DFT results

Si solute at the Σ11 (113)/[1-10] symmetrical tilt grain boundary of bcc W, solute swapped for a W atom 2.2 Å from the plane of the boundary, one per 1.00 nm² of boundary area
functional: r2SCAN
remark: this method missed its lab check
segregation energy from substitutional solution in bulk tungsten (negative when the solute is bound): -0.77 eV